DFT results

Formula; Symmetry; Theory; Result
Bi2GeO5; C2/c; r²SCAN shifted to the HSE06 gap; "direct absorption onset at α = 1 μm⁻¹ 3.94 eV; theoretical onset energy in excess of the band gap E_g 0.11 eV; direct absorption onset at α = 10 μm⁻¹ 4.31 eV; direct absorption coefficient at 589 nm 0.00 per μm; ideal solar conversion efficiency of a 0.5 micron thick PV cell without phonon-assisted absorption 0.1 %"
SrLa2Mn2O7; I4mm; r²SCAN+U; E_form -3.01 eV per atom
Ca₃Ce₂PuP₆; C2/m; r2SCAN; "energy above hull (E_hull) 8 meV atom⁻¹; E_coh 4.62 eV per atom; volumetric mass density 4.69 g/cc"
Y₅Mg₄Al₄; I4/m; r2SCAN; bulk modulus B_0 56 GPa